Computed values

A Zn atom (with a share of the trapped electrons; neighbours O at 2.02, 2.02 and 2.04 Å; nearest metal In at 2.75 Å; 1.69 Å from the defect) at an O vacancy (charge 0; the missing O was bonded to 3 In and 1 Zn; nearest metals Zn at 1.7 Å, In at 2.0 Å, In at 2.2 Å, In at 2.8 Å and Zn at 3.0 Å) in amorphous multicomponent oxide with In, Ga and Zn cations in a mole ratio of 5:1:3 was studied in HSE06 ΔSCF on r2SCAN geometries (remark: not checked against measurements; a learned potential made the glass; it may ionize in a larger cell), where its ΔBE(Zn 2p) relative to the Zn mean in the defect-free film equals -0.25 eV.
Within r2SCAN ΔSCF, a Zn atom (neighbours O at 1.94, 1.98 and 2.01 Å; H at 1.67 Å; nearest metal Zn at 2.79 Å; 1.67 Å from the defect) at an O vacancy holding one H (charge +1; as H on metal; the missing O was bonded to 1 In and 2 Zn; nearest metals Zn at 1.8 Å, In at 2.0 Å, Zn at 2.6 Å, Zn at 3.4 Å and Zn at 3.4 Å) in amorphous In-Ga-Zn oxide (In:Ga:Zn = 2:1:3) (remark: not checked against measurements; a learned potential made the glass; without the cell's charged background, about 0.2 eV higher per unit of positive charge) is found to have a ΔBE(Zn 2p) relative to the Zn mean in the defect-free film of 0.51 eV.
Within r2SCAN ΔSCF, a Zn atom (with a share of the trapped electrons; neighbours O at 1.94, 1.97 and 2.01 Å; nearest metal In at 2.50 Å; 3.86 Å from the defect) at interstitial H (charge -1; as a hydroxyl; nearest metals Zn at 2.5 Å, Zn at 2.6 Å, Zn at 2.6 Å, Zn at 2.7 Å and In at 2.7 Å) in amorphous In-Zn oxide (In:Zn = 1:5) (remark: not checked against measurements; a learned potential made the glass; it may ionize in a larger cell; metals trap two of the electrons, and in HSE06 such forms are almost never as stable as charge +1; includes a lasting rearrangement of the glass; without the cell's charged background, about 0.2 eV higher per unit of positive charge) is found to have a ΔBE(Zn 2p) relative to the Zn mean in the defect-free film of -0.13 eV.
A Zn atom (with a share of the trapped electrons; neighbours O at 1.95, 1.98 and 2.05 Å; nearest metal In at 2.64 Å; 1.61 Å from the defect) at an O vacancy (charge 0; the missing O was bonded to 3 In and 1 Zn; nearest metals Zn at 1.6 Å, In at 2.0 Å, In at 2.0 Å, In at 2.9 Å and In at 3.1 Å) in a-InZnO (In:Zn = 1:1) was studied in LAK ΔSCF on r2SCAN geometries (remark: not checked against measurements; a learned potential made the glass), where its ΔBE(Zn 2p) relative to the Zn mean in the defect-free film equals 0.27 eV.
Within r2SCAN ΔSCF, a Zn atom (neighbours O at 1.89, 1.95 and 1.99 Å; H at 1.76 Å; nearest metal Zn at 2.77 Å; 1.76 Å from the defect) at an O vacancy with one H 3.6 Å away (charge -1; as H on metal; the missing O was bonded to 2 In and 1 Zn; the metals nearest to the vacant site are In at 1.6 Å, In at 2.1 Å, In at 2.2 Å, Zn at 2.6 Å and Zn at 3.1 Å) in amorphous In-Ga-Zn oxide (In:Ga:Zn = 3:1:1) (remark: not checked against measurements; a learned potential made the glass; it may ionize in a larger cell; metals trap two of the electrons, and in HSE06 such forms are almost never as stable as charge +1; without the cell's charged background, about 0.2 eV higher per unit of positive charge) is found to have a ΔBE(Zn 2p) relative to the Zn mean in the defect-free film of 0.86 eV.
Within LAK ΔSCF on r2SCAN geometries, a Zn atom (neighbours O at 1.88 and 1.98 Å; H at 1.53 Å; nearest metal Zn at 3.15 Å; 1.53 Å from the defect) at an O vacancy with one H 2.4 Å away (charge -1; as H on metal; the missing O was bonded to 1 Ga and 3 Zn; the metals nearest to the vacant site are Zn at 1.6 Å, Ga at 1.8 Å, Zn at 2.0 Å, Zn at 2.5 Å and Zn at 3.5 Å) in a-GaZnO (Ga:Zn = 1:2) (remark: not checked against measurements; a learned potential made the glass; metals trap two of the electrons, and in HSE06 such forms are almost never as stable as charge +1; without the cell's charged background, about 0.2 eV higher per unit of positive charge) is found to have a ΔBE(Zn 2p) relative to the Zn mean in the defect-free film of 0.16 eV.
A Zn atom (neighbours O at 1.87, 1.94, 2.09 and 2.10 Å; nearest metal Zn at 2.85 Å; 2.52 Å from the defect) at interstitial H (charge +1; as a hydroxyl; nearest metals Ga at 2.3 Å, Zn at 2.4 Å, Zn at 2.5 Å, Zn at 2.5 Å and Ga at 2.9 Å) in underdense amorphous InGaZnO4 of density 5.53 g/cm³ was studied in r2SCAN ΔSCF (remark: not checked against measurements; a learned potential made the glass; without the cell's charged background, about 0.2 eV higher per unit of positive charge), where its ΔBE(Zn 2p) relative to the Zn mean in the defect-free film equals 0.42 eV.
Within r2SCAN ΔSCF, a Zn atom (neighbours O at 1.89, 1.89, 1.91 and 2.47 Å; nearest metal Zn at 3.02 Å) in amorphous In-Zn oxide (In:Zn = 2:1) (defect-free, quenched sample 3) (remark: not checked against measurements; a learned potential made the glass) is found to have a ΔBE(Zn 2p) relative to the Zn mean in the defect-free film of 0.52 eV.
Within r2SCAN ΔSCF, a Zn atom (neighbours O at 1.95, 1.99 and 2.19 Å; H at 1.57 Å; nearest metal Ga at 2.84 Å; 1.57 Å from the defect) at an O vacancy holding one H (charge -1; as H on metal; the missing O was bonded to 2 Ga and 1 Zn; nearest metals Ga at 1.5 Å, Ga at 1.6 Å, Zn at 2.0 Å, Ga at 3.5 Å and Zn at 3.5 Å) in amorphous In-Ga-Zn oxide (In:Ga:Zn = 1:3:2) (remark: not checked against measurements; a learned potential made the glass; metals trap two of the electrons, and in HSE06 such forms are almost never as stable as charge +1; without the cell's charged background, about 0.2 eV higher per unit of positive charge) is found to have a ΔBE(Zn 2p) relative to the Zn mean in the defect-free film of -0.06 eV.
A Zn atom (neighbours O at 1.92, 2.02 and 2.04 Å; H at 1.63 Å; nearest metal Zn at 2.91 Å; 1.63 Å from the defect) at interstitial H (charge -1; as H on metal; nearest metals Zn at 1.6 Å, Zn at 1.9 Å, In at 2.0 Å, Zn at 2.2 Å and In at 3.4 Å) in amorphous multicomponent oxide with In, Ga and Zn cations in a mole ratio of 5:1:6 was studied in LAK ΔSCF on r2SCAN geometries (remark: not checked against measurements; a learned potential made the glass; usually not the lowest form at this charge; without the cell's charged background, about 0.2 eV higher per unit of positive charge), where its ΔBE(Zn 2p) relative to the Zn mean in the defect-free film equals 0.50 eV.
Pb on Zn's site in zinc-blende ZnS (F-43m) (charge +2, atom: Zn with 4 S at 2.30 to 2.42 Å, 3.9 Å from the defect) was studied in HSE06 ΔSCF on r2SCAN geometries (remark: such values missed their lab check, which had only other elements), where its Zn 2p core-level shift relative to the perfect crystal equals 0.85 eV.
Within r2SCAN ΔSCF on HSE06 geometries, a Zn atom (bonded to 4 O at 1.89 to 2.02 Å; 2.6 Å from the defect's centre; 5.6 Å into the amorphous InGa3Zn2O8 from the interface) at an O vacancy (charge +2; 6.5 Å into the amorphous InGa3Zn2O8 from the interface) in a stack of amorphous Al2O3/amorphous InGa3Zn2O8 heterostructure (remark: atoms' shifts narrowly missed their lab check; one small model of the interface; includes a wider rearrangement of the stack; atoms move off their sites) is found to have a Zn 2p BE shift vs. the same atom without the defect of 0.76 eV.
A Zn atom (bonded to 3 O at 1.95 to 2.10 Å and 2 F at 2.07 to 2.17 Å; bonded to the added F; 1.1 Å into the amorphous InGaZn4O7 from the interface) at an O vacancy with added 2 F (charge 0; 1.3 Å into the amorphous InGaZn4O7 from the interface) in a stack of amorphous HfO2/amorphous InGaZn4O7 heterostructure was studied in PBEsol ΔSCF on HSE06 geometries (remark: atoms' shifts narrowly missed their lab check; one small model of the interface), where its Zn 2p core-electron binding energy shift (ΔCEBE), zeroed at the interior average of the amorphous InGaZn4O7 film without the defect equals 0.29 eV, its ΔE_init(Zn 2p) relative to the mean binding energy inside defect-free a-InGaZn4O7 equals -0.01 eV and its core-hole relaxation contribution to the Zn 2p chemical shift vs. the defect-free a-InGaZn4O7 interior average equals 0.30 eV.
Within HSE06 ΔSCF on r2SCAN geometries, the metal atom (of those within 4 Å) whose 1s level changes most at interstitial H (charge +1) in a-InZnO (In:Zn = 1:2) (remark: not checked against measurements; a learned potential made the glass; without the cell's charged background, about 0.2 eV higher per unit of positive charge; some sites aren't minima in HSE06; some sites include a lasting rearrangement of the glass) is found to have a mean Zn 2p core-level binding-energy shift over 21 Zn sites (relative to the Zn mean in the defect-free film) of 0.26 eV, a lowest Zn 2p binding energy shift among 21 Zn sites with respect to the Zn average in the defect-free film of -0.24 eV, a Zn 2p core-level binding energy shift relative to the Zn average in the defect-free film (maximum over 21 sites where the atom is Zn) of 0.57 eV, a mean Zn 2p core-level binding-energy shift over the 17 sites bonded to 4 O (relative to the Zn mean in the defect-free film) of 0.29 eV and a mean Zn 2p core-level binding-energy shift over the 3 sites bonded to 5 O (relative to the Zn mean in the defect-free film) of 0.00 eV.
A Zn atom (with a share of the trapped electrons; neighbours O at 1.97, 2.09 and 2.22 Å; nearest metal Zn at 2.39 Å; 3.76 Å from the defect) at interstitial H (charge -1; as a hydroxyl; nearest metals Ga at 2.4 Å, Zn at 2.5 Å, Zn at 3.1 Å, Ga at 3.1 Å and Zn at 3.2 Å) in a-GaZnO (Ga:Zn = 2:1) was studied in LAK ΔSCF on r2SCAN geometries (remark: not checked against measurements; a learned potential made the glass; it may ionize in a larger cell; metals trap two of the electrons; without the cell's charged background, about 0.2 eV higher per unit of positive charge), where its ΔBE(Zn 2p) relative to the Zn mean in the defect-free film equals -0.30 eV.
A Zn atom (neighbours O at 1.92, 1.96, 1.98 and 2.04 Å; nearest metal Ga at 3.25 Å; 3.1 Å from the defect) at interstitial H (charge +1; as a hydroxyl; nearest metals Zn at 2.4 Å, In at 2.7 Å, In at 2.7 Å, In at 2.8 Å and Zn at 2.9 Å) in amorphous multicomponent oxide with In, Ga and Zn cations in a mole ratio of 2:1:2 was studied in LAK ΔSCF on r2SCAN geometries (remark: not checked against measurements; a learned potential made the glass; without the cell's charged background, about 0.2 eV higher per unit of positive charge), where its ΔBE(Zn 2p) relative to the Zn mean in the defect-free film equals -0.74 eV.
Within LAK ΔSCF on r2SCAN geometries, a Zn atom (neighbours O at 1.96, 1.97 and 2.06 Å; H at 1.82 Å; nearest metal Ga at 2.97 Å; 1.82 Å from the defect) at an O vacancy with one H 2.5 Å away (charge -1; as H on metal; the missing O was bonded to 2 In, 1 Ga and 1 Zn; the metals nearest to the vacant site are In at 1.6 Å, Ga at 1.7 Å, Zn at 2.3 Å, In at 2.6 Å and In at 3.5 Å) in amorphous multicomponent oxide with In, Ga and Zn cations in a mole ratio of 2:3:1 (remark: not checked against measurements; a learned potential made the glass; metals trap two of the electrons, and in HSE06 such forms are almost never as stable as charge +1; without the cell's charged background, about 0.2 eV higher per unit of positive charge) is found to have a ΔBE(Zn 2p) relative to the Zn mean in the defect-free film of 0.29 eV.
A complex of zirconium replacing indium and zinc replacing indium in bixbyite indium oxide (charge 0, on the In site with 6 O at 2.18 Å and the In site with 6 O at 2.13 to 2.23 Å, atom: Zn with 6 O at 2.10 to 2.33 Å, part of the defect) was studied in r2SCAN ΔSCF (remark: such values missed their lab check, which had only other elements), where its Zn 2p core-level binding energy shift relative to substitutional Zn on the In site in charge state -1 equals 0.51 eV, its Zn 2p BE shift due to initial-state effects, relative to the Zn-on-In defect at q = -1 equals 0.51 eV and its final-state component of the Zn 2p CLS (vs. Zn_In with q = -1) equals 0.00 eV.
A complex of a missing phosphorus atom and zinc replacing gallium in gallium phosphide (charge +2, atom: Zn with 3 P at 2.29 Å, part of the defect) was studied in HSE06 ΔSCF on r2SCAN geometries (remark: such values missed their lab check, which had only other elements; one k-point can split like atoms by about 0.3 eV), where its Zn 2p core-level binding energy shift relative to substitutional Zn on the Ga site in charge state -1 equals 1.50 eV.